[RPBE + defect scattering theory] cobalt disilicide (Fm3̄m), Cr–vacancy defect pair (Crᵢ–V_Co), in a hole beside the vacant site (remark: not checked against measurements; it's magnetic in only some functionals): residual resistivity in the dilute limit = 22.4 μΩ cm per at.%
[r²SCAN + defect scattering theory] Cu₃Al (Pmmn), O at a vacancy of Cu near Cu on Al's site, a < b setting (remark: not checked against measurements): residual resistivity in the dilute limit (averaged over directions) = 15.7 μΩ cm per at.%, residual resistivity in the dilute limit (along a) = 11.1 μΩ cm per at.%, residual resistivity in the dilute limit (along b) = 18.3 μΩ cm per at.%, residual resistivity in the dilute limit (along c) = 17.7 μΩ cm per at.%
[PBEsol + defect scattering theory] pentatitanium trisilicide (P6₃/mcm), O at a vacancy of Si near Si on Ti's site, single substitution at one Ti site, Wyckoff 4d (remark: not checked against measurements; only the initial slope, as a whole at.% may add far less; probably only metastable against splitting into two defects): residual resistivity in the dilute limit (averaged over directions) = 115 μΩ cm per at.%
[LAK + defect scattering theory] Al₃Ir (P6₃/mmc), rearranged defect that began as N on Al's site, starting from the Al site at Wyckoff position 4f (remark: not checked against measurements; the lattice has imaginary phonons in one or more functionals; may not be converged with the cell's size; a host atom left its site as it relaxed; may depend on the cell's size): residual resistivity in the dilute limit (averaged over directions) = 77.0 μΩ cm per at.%
[PBEsol + defect scattering theory] Cu₂Al₃ (P3̄m1), C at a vacancy of Cu near Cu on Al's site, replacing one 1a Al atom (remark: not checked against measurements; may depend on the cell's size): residual resistivity in the dilute limit (averaged over directions) = 34.5 μΩ cm per at.%
[RPBE + defect scattering theory] Zr₃Al (Pm3̄m), N–vacancy defect pair (Nᵢ–V_Zr) (remark: not checked against measurements): residual resistivity in the dilute limit = 50.8 μΩ cm per at.%
[r²SCAN + defect scattering theory] Ni₂Al₃ (P3̄m1), O at a vacancy of Ni near Ni on Al's site, single substitution at one Al site, Wyckoff 2d (remark: not checked against measurements; another form has nearly the same energy): residual resistivity in the dilute limit (averaged over directions) = 38.1 μΩ cm per at.%, residual resistivity in the dilute limit (along a) = 30.1 μΩ cm per at.%, residual resistivity in the dilute limit (along c) = 54.1 μΩ cm per at.%
[PBEsol + defect scattering theory] HfAl (Cmcm), C–vacancy defect pair (Cᵢ–V_Hf) (remark: not checked against measurements; only metastable, as the same atoms are lower as a pair): residual resistivity in the dilute limit (averaged over directions) = 50.2 μΩ cm per at.%
[LAK + defect scattering theory] Al₆Re (Cmcm), rearranged defect that began as C on Al's site, initially on the 8e Al site (remark: not checked against measurements; only the initial slope, as a whole at.% may add far less; a host atom left its site as it relaxed; another form has nearly the same energy): residual resistivity in the dilute limit (averaged over directions) = 98.4 μΩ cm per at.%
[RPBE + defect scattering theory] Ru₂Si (Pnma), N–vacancy defect pair (Nᵢ–V_Ru), vacancy on the 4c Ru site whose nearest neighbor is Si at 2.44 Å, in a hole beside the vacant site (remark: not checked against measurements): residual resistivity in the dilute limit (averaged over directions) = 67.6 μΩ cm per at.%
[r²SCAN + defect scattering theory] titanium trialuminide (I4/mmm), C–vacancy defect pair (Cᵢ–V_Al), D0_22 phase, vacant Al 4d site (remark: not checked against measurements): residual resistivity in the dilute limit (averaged over directions) = 24.8 μΩ cm per at.%, residual resistivity in the dilute limit (along a) = 23.9 μΩ cm per at.%, residual resistivity in the dilute limit (along c) = 26.7 μΩ cm per at.%